DFT results

cubic boron monoarsenide [F-43m, no. 216], Ta at an interstitial site (Taᵢ); r²SCAN; minimum Ta–B interatomic distance in charge state -1: 2.13 angstrom